compound	symmetry	case	theory	remark	result
TaNO	I41md	-3% biaxial strain in the (001) plane	optB88-vdW	-	strain energy per atom 26.36 meV per atom; average in-plane stress (tensile positive) -9.867 GPa
MgAg₂SnSe₄	No. 121	(100) biaxial strain, ε = +1%	DFT (r2SCAN)	-	strain energy per atom 0.612 meV per atom; average in-plane stress (tensile positive) 0.358 GPa
CdI2-type NiO₂	-	-0.8% [11̄00] uniaxial strain	rVV10	doubtful: it relaxed to a cell whose proportions differ from the given one's by over 8%	strain energy per atom 0.636 meV per atom; uniaxial stress σ (positive in tension) -2.424 GPa
palmierite-type Ba₃Nb₂O₈	-	(0001) biaxial strain, ε = -0.8%	SevenNet-l3i5 (machine-learned potential)	-	strain energy per atom 0.617 meV per atom; average in-plane stress (tensile positive) -0.685 GPa